First-principles data

- Ti4InGa (space group C2/m): DFT (r2SCAN) (remark: doubtful: it relaxed to a cell whose proportions differ from the given one's by over 8%; without LO-TO splitting) highest zone-center phonon 297 cm-1
- ScGaAl₂N₄ (space group P3m1, No. 156), at 1.5 GPa: DFT (PBEsol) lowest optical phonon at the zone centre (negative if imaginary) 111.3 cm⁻¹, mean lattice thermal conductivity at 300 K 69.65 W/(m K), lattice thermal conductivity across the c axis at 300 K 88.82 W/(m K), lattice thermal conductivity along the c axis at 300 K 31.30 W/(m K), mean lattice thermal conductivity at 300 K with a single isotope of each element 71.23 W/(m K)